Within r²SCAN, a (100)-oriented surface of LaAu2GaSi (No. 129) (10.8 Å film) is found to have a work function of 4.1 eV.
A neutral copper-on-titanium antisite in TiFeCuAl (No. 216) (32-atom cell) was studied in HSE, where its density of states within about 0.4 eV of the Fermi level equals 0.320 states/eV per atom, its spin polarisation near the Fermi level equals 2.52 %, its net spin moment of the cell equals 13.41 μB and its largest spin moment on one atom equals 2.689 μB.
Within GGA-PBEsol, IrWO5 (No. 6) (remark: doubtful: it relaxed to a cell whose proportions differ from the given one's by over 8%) is found to have a density of states within about 0.4 eV of the Fermi level of 0.272 states/eV per atom.
Within r2SCAN+D3(BJ), the (001) surface of Sr4CaO5 (I4/m) (7.6 Å film) is found to have an ionization energy of 3.8 eV.
K2H4CdCr2O10 (No. 2) was studied in GGA-PBEsol, where its bulk modulus equals 37 GPa.
A (100)-oriented surface of Pt3Pd7 (No. 12) (20.6 Å film) was studied in EAM (force field), where its surface energy equals 2.3 J/m².
A (010)-oriented surface of PtNi2Ag3O6 (No. 12) (9.0 Å film) was studied in HSE, where its ionization energy equals 6.0 eV.
Within r²SCAN, Rb3K2AgSb2 (R-3m) is found to have a lattice constant a of 6.104 Å, a lattice constant c of 29.30 Å, a density of 3.615 g/cm³, a mean distance to the nearest neighbour of 3.296 Å and a shortest distance between two atoms of 2.680 Å.
Within MS-B86bl, a (110)-oriented surface of LaAgInGa (No. 216) (10.0 Å film) is found to have a work function of 3.4 eV.
HfNb2VC4 (No. 139) was studied in HSE (remark: doubtful: it includes the strain energy of another functional's geometry), where its formation energy equals -0.7 eV per atom.
Within PET-MAD-S 1.6 (machine-learned potential), AgHg2InS4 (No. 121) is found to have a shear modulus (Hill average) of 11.25 GPa, a Young's modulus (Hill average) of 31.56 GPa, an elastic constant C11 of 62.23 GPa, an elastic constant C12 of 52.20 GPa, an elastic constant C13 of 50.15 GPa and an elastic constant C33 of 60.25 GPa.
A phosphorus-on-nitrogen substitution in Hf3ZrN (No. 221) (1 in 8) was studied in HISS, where its density of states within about 0.4 eV of the Fermi level equals 0.639 states/eV per atom.